First-principles data

compound & space group & case & theory & computed minimum direct band gap [eV] & lab value \\
\hline
rock-salt magnesium monosulfide & Fm$\bar{3}$m, no. 225 & - & GW (G0W0@PBE) & 5.281 & - \\
beta-CuBr & P63mc & - & GGA-PBE & 0.444 & CuBr (sphalerite, F-43m): band gap = 2.96 eV (298 K) \\
cubic perovskite lead(II) titanate & - & started as Pm-3m & r²SCAN & 1.948 & - \\
ZnHgI4 & P-4m2 & +2.4% biaxial strain in the (001) plane, other dimensions held & HSE06@PBE & 2.454 & - \\
wurtzite aluminium nitride & P6$_3$mc, no. 186 & - & GW (G0W0@PBE) & 5.500 & band gap = 6.2 eV (wurtzite, 298 K) \\
CuAlO2 & P63/mmc & on the lattice of CuGaO2 & HSE & 4.171 & - \\
scandium orthotantalate & P2$_1$, no. 4 & - & PBE0 & 5.435 & - \\
Ge1 N4 Si2 & Pm, no. 6 & -1% uniaxial strain along [010] & GGA-PBE & 3.944 & - \\
Mg2Pd3O8 & P63mc & +3.38% shear strain between [1-100] and [0001] & PBE0@PBE & 3.221 & - \\
TaNbO5 & Pm & +1% biaxial strain in the (010) plane & LDA & 2.448 & - \\
ordered PbS$_{0.5}$Te$_{0.5}$ & Pmm2, no. 25 & - & r²SCAN & 0.828 & - \\
aluminium trifluoride & Pm$\bar{3}$m, no. 221 & +0.75% biaxial strain in the (111) plane & HSE06@PBE & 10.68 & unstrained AlF3 (R-3c): band gap = 11.0 eV (approximate value) \\
ordered Ge$_{0.75}$Si$_{0.25}$O$_2$ & R$\bar{3}$, no. 148 & - & r²SCAN & 2.423 & - \\
Mo1 S4 Se4 W3 & Pmm2, no. 25 & - & GLLB-SC & 0.991 & - \\
Al3 As1 Sb2 & P3m1, no. 156 & - & GW (G0W0@PBE) & 1.097 & - \\
Bi1 Hf2 K1 O6 & Amm2, no. 38 & started as Cm & GGA-PBEsol & 3.901 & - \\